DFT results

| Formula | Case | Method | Principal component of A(¹⁴N) with the smallest absolute value [MHz] | Intermediate-magnitude principal value of the ¹⁴N hyperfine tensor [MHz] | Principal ¹⁴N hyperfine coupling constant of largest magnitude [MHz] | Core spin-polarisation contribution to the ¹⁴N Fermi contact term [MHz] |
|---|---|---|---|---|---|---|
| wurtzite aluminum nitride | Ca incorporated on the Al sublattice adjacent to Y incorporated on the Al sublattice (CaAl–YAl), charge +1, spin 1, about Cs symmetry, nucleus: N with 4 Al at 1.85 to 1.90 Å, 2.79 Å from the atom with the most spin, mean of 2 alike | HSE06 | 0.16 | 0.18 | 5.57 | -1.71 |